First-principles data

NiGe₂ [Fm3̄m]
functional: HSE
K0: 121 GPa

SiSn [F-43m]
functional: GFN1-xTB (tight binding)
K0: 64 GPa

Sr₂BiBr [R3̄m]
functional: PET-OMat-S (machine-learned potential)
K0: 19 GPa

Nb₂AsP [Cm]
functional: PET-MAD-S 1.6 (machine-learned potential)
K0: 162 GPa

CuPtAl₃ [P2/m], m/n superlattice, m = 1, n = 1
functional: MACE-MPA-0 (machine-learned potential)
K0: 139 GPa

Fe₃CoPt₂ [P2/m]
functional: EAM (force field)
K0: 181 GPa

Ti₄Fe₃Ir [P4/mmm]
functional: GGA-PBEsol
K0: 214 GPa

Y₃PTe₂ [P3̄m1]
functional: MACE-MPA-0 (machine-learned potential)
K0: 67 GPa

Ni3Au [C2/m]
functional: EAM (force field)
K0: 139 GPa

LiPdCu6 [P4/nmm], 2 + 2 superlattice
functional: GGA-PBEsol
K0: 138 GPa

NiAs-type AlAs [P6₃/mmc]
functional: r²SCAN
K0: 94 GPa
experiment: bulk modulus 73 GPa (NiAs type, high-pressure phase, extrapolated to zero pressure, EDXD)

Nb₆CoRh [P4̄m2], m/n superlattice, m = 2, n = 2
functional: SevenNet-0 (machine-learned potential)
K0: 201 GPa

ZrRu₂Ge₂ [I4/mmm]
functional: PET-OMAD-S (machine-learned potential)
K0: 172 GPa

La₂NiPtCu₄ [Pm], m/n superlattice, m = 1, n = 1
functional: PET-OMat-S (machine-learned potential)
K0: 82 GPa

Ir₂SnGe [P6̄m2], m/n superlattice, m = 1, n = 1
functional: GGA-PBEsol
K0: 188 GPa

Ca₂Ir₂In [Immm]
functional: PET-OMAD-S (machine-learned potential)
K0: 88 GPa

Fe₂MnPt [P6̄m2]
functional: PET-OMat-S (machine-learned potential)
K0: 330 GPa

MnRhCoGa [F4̄3m]
functional: LDA
K0: 236 GPa

Cr4AsP [P4/mmm], 1 + 1 superlattice
functional: r²SCAN
remark: not the ground state; doubtful
K0: 96 GPa

Co₆AlGa [P4/mmm], m/n superlattice, m = 1, n = 1
functional: MACE-MPA-0 (machine-learned potential)
K0: 173 GPa

Rb2SrCaAs2 [P-4m2]
functional: BEEF-vdW
K0: 19 GPa

Hf₂Zr₂C₃S [Cmm2], m/n superlattice, m = 2, n = 2
functional: SevenNet-0 (machine-learned potential)
K0: 226 GPa

ScAgCdP₂ [P3m1]
functional: PET-OMat-S (machine-learned potential)
K0: 81 GPa

Y₂CdAg [Fm3̄m]
functional: PET-OMAD-S (machine-learned potential)
K0: 63 GPa

MgFePt₂ [Pmmm]
functional: PET-OMat-S (machine-learned potential)
K0: 163 GPa

MnFeAl₄ [P4/mmm]
functional: PET-OMat-S (machine-learned potential)
K0: 139 GPa

TiCoB₃ [Cmcm]
functional: PET-OMat-S (machine-learned potential)
K0: 263 GPa

TaNbZn₄Tl₂ [P4/mmm], m/n superlattice, m = 1, n = 1
functional: SevenNet-l3i5 (machine-learned potential)
K0: 93 GPa

Ni₂Pd₃Au [Cmmm]
functional: PET-OMat-S (machine-learned potential)
K0: 166 GPa

clausthalite (PbSe)
functional: WC
K0: 57 GPa
experiment: bulk modulus 48.5 GPa

FeCoPd₃ [R3m]
functional: EAM (force field)
K0: 186 GPa

Pd₂AlCu [Pmmm], m/n superlattice, m = 3, n = 3
functional: GGA-PBEsol
K0: 178 GPa